{"formula": "AlBNP", "sg": "P3m1", "case": "-3% biaxial strain in the (0001) plane, other dimensions held", "xc": "GW (G0W0 from PBEsol)", "computed band gap [eV]": 1.53}
{"formula": "Cd3ZnSe2Te2", "sg": "Cm", "case": "-2% uniaxial strain along [001]", "xc": "Stillinger-Weber (force field)", "energy relative to the unstrained cell [meV/atom]": 2.475, "uniaxial stress, positive in tension [GPa]": -1.351}
{"formula": "LaRu₂P₂", "sg": "I4/mmm", "case": "+2.4% (110) biaxial strain", "xc": "DFT (PBEsol)", "density of states within about 0.2 eV of the Fermi level [states/eV per atom]": 0.584}
{"formula": "HgNiAs₂O₇", "sg": "C2/c", "xc": "r2SCAN meta-GGA", "largest spin moment on one atom [μB]": 1.710}
{"formula": "AlBN₂", "sg": "P3m1", "case": "under uniaxial strain of -1.2% in the [0001] direction", "xc": "CHGNet 0.3.0 (machine-learned potential)", "remark": "without LO-TO splitting", "highest zone-center phonon frequency [cm-1]": 1001}
{"formula": "V₆BC₃", "sg": "Amm2", "xc": "DFT-LDA", "volume [Å³/atom]": 8.9}
{"formula": "Cd₆SeSTe₄", "sg": "P3", "xc": "HSE06@PBE", "computed band gap [eV]": 1.09}
{"formula": "GaScO3", "sg": "R3m", "xc": "RPBE", "volume [Å³/atom]": 12.3}